Simulation summary

Q: What does GW (G₀W₀@r2SCAN) give for Sc2In3BN6 (space group P3m1)?
A: The computed Eg is 1.27 eV.

Task: estimate the r²SCAN result for Ruddlesden-Popper Sr2SnO4 (space group I4/mmm) (-3% uniaxial strain along [110], other dimensions held).
Answer: E(ε) − E(0) 9.804 meV/atom and σ (uniaxial, tension positive) -6.876 GPa

Task: estimate the EAM (force field) result for Au3Pt4 (space group R3, rhombohedral).
Answer: bulk modulus 227 GPa

Task: estimate the rev-vdW-DF2 result for AuI (space group Cmcm, orthorhombic).
Answer: Voigt–Reuss–Hill shear modulus 7.37 GPa, Hill-averaged Young's modulus 18.68 GPa and Poisson's ratio (Hill) 0.267

Q: What does r2SCAN+rVV10 give for Sc2SeTe2 (space group R3m, rhombohedral) (biaxially strained by -2.4% in the (0001) plane)?
A: The mh* (harmonic average over directions) is 0.280 m0, the E(ε) − E(0) is 11.01 meV/atom and the mean in-plane stress σ∥ (positive = tensile) is -2.652 GPa.

Task: estimate the r²SCAN result for μ-Ni6Nb7 (uniaxial strain ε = +1% along [1-100]).
Answer: electronic density of states near the Fermi level (within about 0.4 eV) 0.995 states/eV per atom, E(ε) − E(0) 0.998 meV/atom and σ (uniaxial, tension positive) 2.563 GPa

Q: What does BLYP give for Ca2N2Br (space group C2/c, monoclinic)?
A: The electronic density of states near the Fermi level (within about 0.2 eV) is 0.399 states/eV per atom.

Task: estimate the r²SCAN result for TaNb3B4 (space group Pm-3m) (+1.6% uniaxial strain along [110]).
Answer: atomic volume 12.3 Å³/atom

Task: estimate the GGA-PBEsol result for Be2ZnS2Se (space group C222, orthorhombic).
Answer: Debye temperature derived from elastic moduli 489.2 K

Task: estimate the HSE result for BaSrHfS4 (space group Cmmm) (+1% biaxial strain in the (001) plane).
Answer: lattice parameter a 7.035 Å, cell length b 15.56 Å, unit-cell parameter c 6.909 Å, D_calc 4.669 g/cm3, average nearest-neighbor distance 2.647 Å and distance from sulfur to the closest atom in its first coordination shell 2.462 Å

Q: What does PBEsol+D3 give for InGa2AlSb4 (space group Fmm2) (remark: doubtful: it includes the strain energy of another functional's geometry)?
A: The E − E(I-4 ordering) is 1.981 meV/atom.

Task: estimate the optB86b-vdW result for GaCuPdPt (space group P4mm, tetragonal).
Answer: formation enthalpy -0.42 eV atom⁻¹

Task: estimate the GGA-PBEsol result for BiNiAu6 (space group P4/mmm, tetragonal).
Answer: electronic density of states near the Fermi level (within about 0.2 eV) 0.393 states/eV per atom, Voigt–Reuss–Hill shear modulus 11.70 GPa, Hill-averaged Young's modulus 34.16 GPa, elastic stiffness coefficient c11 153.9 GPa, elastic stiffness coefficient c12 137.4 GPa and elastic stiffness coefficient c13 138.2 GPa

Task: estimate the r2SCAN+D3(BJ) result for TiHf3S4Se4 (space group P-3m1, trigonal) (biaxially strained by +1% in the (0001) plane).
Answer: lattice parameter a 3.671 Å, unit-cell parameter c 23.87 Å, D_calc 6.124 g/cm3, average nearest-neighbor distance 2.579 Å, distance from selenium to the closest atom in its first coordination shell 2.577 Å and longest Se–neighbour distance in the first coordination sphere 2.646 Å

Task: estimate the GGA-PBEsol result for CaTeO4 (space group I41/a, tetragonal) (remark: doubtful).
Answer: formation enthalpy -1.84 eV atom⁻¹

Task: estimate the GGA-PBEsol result for Co3Fe3Mn (space group Fmm2, orthorhombic) (uniaxial strain ε = -1.2% along [010]).
Answer: total magnetic moment per atom 1.97 μ_B/atom

Q: What does r²SCAN give for CoFe5MnGe (space group P2/m, monoclinic) (P2/m configuration, 29% heteroatomic pairs) (remark: doubtful)?
A: The formation enthalpy is -0.03 eV atom⁻¹.

Q: What does HSE give for CrAl4 (space group I4/m) (no spin)?
A: The computed Eg is 0.00 eV.

Task: estimate the PET-MAD-S 1.6 (machine-learned potential) result for ordered Hf0.2Zr0.8N (space group I4/mmm, tetragonal).
Answer: atomic volume 12.1 Å³/atom

Q: What does HSE give for TiAl2O5 (space group Pnnm, orthorhombic) (biaxially strained by +3% in the (010) plane)?
A: The atomic volume is 12.1 Å³/atom.

Q: What does N12 give for InScSi2 (space group P-3m1, trigonal)?
A: The electronic density of states near the Fermi level (within about 0.2 eV) is 0.385 states/eV per atom.

Task: estimate the PBE0-1/3 result for C12H14MnN4O14 (space group P-1, triclinic) (under 1.5 GPa pressure).
Answer: total magnetic moment per atom 0.11 μ_B/atom

Task: estimate the r²SCAN result for hexagonal NiSrO3 (space group P63/mmc, hexagonal) (biaxially strained by +0.8% in the (11-20) plane).
Answer: E(ε) − E(0) 1.178 meV/atom and mean in-plane stress σ∥ (positive = tensile) 1.967 GPa

Q: What does r²SCAN give for Zn3STe2 (space group P3m1, trigonal) (uniaxial strain ε = +0.5% along [1-100])?
A: The atomic volume is 25.5 Å³/atom.